DFT results

## NbMo4Pt2Cu in P-4m2
DFT (PBEsol) results
lowest zone-center optical phonon frequency (negative if imaginary): 85.72 1/cm